Within PBEsol + transition-state theory with r2SCAN vibrations, V_Zr–V_Al complex in Zr$_4$Al$_3$ (#191) (remark: the same calculation in r2SCAN missed its lab check on diffusion in compounds; a lower path may exist) is found to have a log₁₀ of the defect's own diffusivity parallel to c (cm²/s, not multiplied by defect concentration) at 300 °C of -20.1.
Within RPBE + transition-state theory with r2SCAN vibrations, an aluminum vacancy defect in Pt$_2$Al$_3$ (#164) (remark: the same calculation in r2SCAN missed its lab check on diffusion in compounds) is found to have a log₁₀ of the defect's own diffusivity parallel to c (cm²/s, not multiplied by defect concentration) at 300 °C of -11.0.
Os–vacancy pair on the Al sublattice in Os$_2$Al$_3$ (#139) was studied in r2SCAN + transition-state theory with r2SCAN vibrations (remark: this method missed its lab check on diffusion in compounds; its lowest form is Os vacancy plus 2 × Os on Al's site; a lower path may exist; uses lower magnetic states in which it wasn't relaxed), where its log₁₀ of the defect's own diffusivity parallel to c (cm²/s, not multiplied by defect concentration) at 300 °C equals -28.4.
the Si adatom on LaSi$_2$(112) (ThSi$_2$ prototype, Si-terminated) (unreconstructed surface, lowest-energy termination) was studied in r2SCAN + transition-state theory with r2SCAN vibrations (remark: this method missed its lab check on pure metals' adatoms; this ideal face wouldn't be stable in equilibrium), where its log10 D of the defect itself, not weighted by its concentration, in cm²/s at 300 °C across [$\bar{1}$10] equals -13.0.
A calcium interstitial in CaSi (#63) was studied in PBEsol + transition-state theory with r2SCAN vibrations (remark: the same calculation in r2SCAN missed its lab check on diffusion in compounds), where its log₁₀ of the defect's own diffusivity parallel to c (cm²/s, not multiplied by defect concentration) at 300 °C equals -11.4.
Within RPBE + transition-state theory with r2SCAN vibrations, Si vacancy in VSi2 (P6222) (remark: the same calculation in r2SCAN missed its lab check on diffusion in compounds) is found to have a log₁₀ of the defect's own diffusivity parallel to c (cm²/s, not multiplied by defect concentration) at 300 °C of -8.3.
the Ir vacancy on Si-terminated MnP-type IrSi(011) (ideal cut, lowest-energy termination) was studied in RPBE + transition-state theory with r2SCAN vibrations (remark: the same calculation in r2SCAN missed its lab check on pure metals' adatoms; the perfect crystal would probably distort at 0 K; a lower path may exist; the crystal distorts easily, so it may depend on the cell), where its base-10 logarithm of the defect diffusion coefficient (cm²/s) parallel to [100] at 300 °C equals -16.4.
Within PBEsol + transition-state theory with r2SCAN vibrations, a rhodium interstitial in Rh$_2$Si (#62) (remark: the same calculation in r2SCAN missed its lab check on diffusion in compounds) is found to have a log10(D$_{defect}$,b / cm² s⁻¹) at 300 °C of -5.6.